Calculated properties

formula & system & method & remark & min E$_{seg}$ vs. interstitial solute in bulk Rh (E$_{seg}$ < 0: segregation favored) [eV] \\
\hline
H at the Σ9 (114)[1-10] symmetric tilt grain boundary in fcc Rh & one solute atom per 1.23 nm² & RPBE & the same calculation in r2SCAN missed its lab check & -0.18 \\
interfacial B in the Rh(111)/Ti-TiN(111) coincidence interface (Ti-terminated TiN) & solute coverage 1 atom per 1.00 nm², 16:13 coincidence cell, 13.9° rotation, TiN strained -0.4% and -0.4% & DFT-PBEsol & not checked against measurements; an idealized interface, with no sites tried inside the TiN & -0.32 \\